- willemite (zinc silicate), negative charge carriers (e⁻): r2SCAN + spin-orbit coupling S (300 K, doping 1e+18 cm⁻³) -372 μV/K, S (300 K, doping 1e+19 cm⁻³) -184 μV/K, S (300 K, doping 1e+20 cm⁻³) -55 μV/K
- monoclinic Mg₂ZrO₄ in C2/m, #12, calculated at 300 K: r2SCAN meta-GGA 50% thermal conductivity accumulation frequency at 100 nm grain size 112 cm^-1, 90% thermal conductivity accumulation frequency at 100 nm grain size 357 cm^-1
- trigonal InSnSe in P3̄m1, #164, calculated at 600 K: r2SCAN+rVV10 median group velocity of heat-carrying phonons along the direction of highest thermal conductivity 1.2 km/s, median lifetime of heat-carrying phonons along the direction of highest thermal conductivity 8.3 ps
- trigonal Ba₃Ge₆O₁₂N₂ in P3̄, #147: r2SCAN meta-GGA (remark: without LO-TO splitting) highest Γ-point phonon frequency 865 cm^-1
- monoclinic ordered Hg₀.₅Zn₀.₅Te in Cm, #8: r2SCAN+rVV10 mean phonon frequency ⟨ω⟩ for Hg atoms 61 cm^-1, mean phonon frequency ⟨ω⟩ for Zn atoms 135 cm^-1, mean phonon frequency ⟨ω⟩ for Te atoms 113 cm^-1
- Ba3Se2S in C2/c: r2SCAN and r2SCAN+rVV10 highest infrared-active longitudinal optical mode frequency 221 cm^-1
- monoclinic Cu₃TaTeSe₂S in Cm, #8, calculated at 600 K: r2SCAN meta-GGA cubic anharmonic force as a percentage of the harmonic force at classical thermal displacements 27, percent of heat-carrying phonon scattering due to four-phonon processes 14, coherence contribution to lattice thermal conductivity in percent 4
- monoclinic ordered SiSe₀.₅S₁.₅ in Cm, #8, hole transport: r2SCAN + spin-orbit coupling S (600 K, doping 1e+18 cm⁻³) 716 μV/K, S (600 K, doping 1e+19 cm⁻³) 518 μV/K, S (600 K, doping 1e+20 cm⁻³) 320 μV/K, S (600 K, doping 1e+21 cm⁻³) 130 μV/K